DFT results

Zr5CN4 (space group R-3m) by PET-OMAD-S (machine-learned potential) -> lowest zone-center optical phonon frequency (negative if imaginary) 104.9 cm^-1
RhNiAl2 (space group P4/mmm) by DFT-PBE -> lowest zone-center optical phonon frequency (negative if imaginary) 145.5 cm^-1
NiAs-type nickel antimonide, +1% uniaxial strain along [0001] by DFT-PBEsol -> lowest zone-center optical phonon frequency (negative if imaginary) 135.3 cm^-1
YTaO4 (space group P-4m2) by MACE-MPA-0+D3(BJ) (machine-learned potential) -> lowest zone-center optical phonon frequency (negative if imaginary) -124.8 cm^-1
ZnIn2Se4 (space group I-4), -1% biaxial strain in the (001) plane by DFT-PBE -> lowest zone-center optical phonon frequency (negative if imaginary) 64.88 cm^-1
Ir (space group Fd-3m) by DFT-r2SCAN -> lowest zone-center optical phonon frequency (negative if imaginary) -132.5 cm^-1
ordered InP0.25As0.75 (space group Amm2) by DFT-PBEsol -> lowest zone-center optical phonon frequency (negative if imaginary) 42.15 cm^-1
PtPdGa2 (space group P4/mmm) by DFT-PBEsol -> lowest zone-center optical phonon frequency (negative if imaginary) 56.89 cm^-1